ZnInAlSe4 [I-4]
functional: hybrid DFT (HSE06)
theoretical smallest valence-to-conduction band separation at the same k-point: 2.46 eV

TlBi(PO4)2 [I-4]
functional: DFT (r2SCAN)
theoretical smallest valence-to-conduction band separation at the same k-point: 2.16 eV

K2SrBr3Cl [P-4]
functional: DFT (r2SCAN)
theoretical smallest valence-to-conduction band separation at the same k-point: 5.12 eV

Ba2IrTaO6 [Fm-3m]
functional: DFT (r2SCAN)
theoretical smallest valence-to-conduction band separation at the same k-point: 1.92 eV

RbYZnTe3 [Pnma]
functional: hybrid DFT (HSE06)
theoretical smallest valence-to-conduction band separation at the same k-point: 2.05 eV

K3GdO3 [C2/m]
functional: DFT (r2SCAN)
theoretical smallest valence-to-conduction band separation at the same k-point: 2.57 eV

BaCu2O2 [I4_1/amd]
functional: hybrid DFT (HSE06)
theoretical smallest valence-to-conduction band separation at the same k-point: 2.60 eV

BiB3O6 [R-3]
functional: DFT (r2SCAN)
theoretical smallest valence-to-conduction band separation at the same k-point: 5.19 eV

Bi2MgTiO6 [R3]
functional: DFT (r2SCAN)
theoretical smallest valence-to-conduction band separation at the same k-point: 3.22 eV

Tl2SrTa2O7 [I4/mmm]
functional: DFT (r2SCAN)
theoretical smallest valence-to-conduction band separation at the same k-point: 2.73 eV

Ca3Be4Zn2As6 [P-3m1]
functional: hybrid DFT (HSE06)
theoretical smallest valence-to-conduction band separation at the same k-point: 2.12 eV

Cs2Ba2Mg3(CO3)6 [R-3]
functional: HSE06+D3
theoretical smallest valence-to-conduction band separation at the same k-point: 5.25 eV
density: 3.92 g/cc
decomposition energy (negative if stable): 23 meV atom⁻¹

MgBe2O3 [Cmc2_1]
functional: hybrid DFT (HSE06)
theoretical smallest valence-to-conduction band separation at the same k-point: 7.21 eV

CdSb2O6 [P-31m]
functional: hybrid DFT (HSE06)
theoretical smallest valence-to-conduction band separation at the same k-point: 3.84 eV

Ra2BaTiO5 [C2/m]
functional: DFT (r2SCAN)
theoretical smallest valence-to-conduction band separation at the same k-point: 2.57 eV

Tl2InGaF6 [Fm-3m]
functional: hybrid DFT (HSE06)
theoretical smallest valence-to-conduction band separation at the same k-point: 2.93 eV

NeArAs4O6 [Cm]
functional: vdW-DF3-opt2
theoretical smallest valence-to-conduction band separation at the same k-point: 4.30 eV

Tl2Cu3AlSe4 [P4_2/mcm]
functional: hybrid DFT (HSE06)
theoretical smallest valence-to-conduction band separation at the same k-point: 1.47 eV

Zn2P2S6 [C2/m]
functional: hybrid DFT (HSE06)
theoretical smallest valence-to-conduction band separation at the same k-point: 3.51 eV

ZnS2O6F2 [I-4]
functional: DFT (r2SCAN)
theoretical smallest valence-to-conduction band separation at the same k-point: 5.68 eV

KHgSbSe3 [P2_1/c]
functional: r2SCAN+rVV10
theoretical smallest valence-to-conduction band separation at the same k-point: 1.61 eV

Li5TcO6 [C2/m]
functional: hybrid DFT (HSE06)
theoretical smallest valence-to-conduction band separation at the same k-point: 2.71 eV

KSmMo2O8 [I-4]
functional: hybrid DFT (HSE06)
remark: 4f levels left out
theoretical smallest valence-to-conduction band separation at the same k-point: 4.91 eV

LiAgF6 [P-31c]
functional: hybrid DFT (HSE06)
theoretical smallest valence-to-conduction band separation at the same k-point: 3.56 eV

cubic CsHgCl3
functional: hybrid DFT (HSE06)
theoretical smallest valence-to-conduction band separation at the same k-point: 2.01 eV

LiAlS2 [P1]
functional: hybrid DFT (HSE06)
theoretical smallest valence-to-conduction band separation at the same k-point: 4.27 eV

Lu3O3SCl [R-3m]
functional: hybrid DFT (HSE06)
theoretical smallest valence-to-conduction band separation at the same k-point: 4.35 eV

YAlF6 [R-3]
functional: hybrid DFT (HSE06)
theoretical smallest valence-to-conduction band separation at the same k-point: 10.33 eV

Tl2CaO4 [Fd-3m]
functional: hybrid DFT (HSE06)
theoretical smallest valence-to-conduction band separation at the same k-point: 2.02 eV

RbBaInTe3 [Cmcm]
functional: hybrid DFT (HSE06)
theoretical smallest valence-to-conduction band separation at the same k-point: 1.39 eV

tetragonal PbTiO3 [P4mm]
functional: hybrid DFT (HSE06)
theoretical smallest valence-to-conduction band separation at the same k-point: 3.78 eV

LuOF [F-43m]
functional: hybrid DFT (HSE06)
theoretical smallest valence-to-conduction band separation at the same k-point: 7.38 eV
density: 9.37 g/cc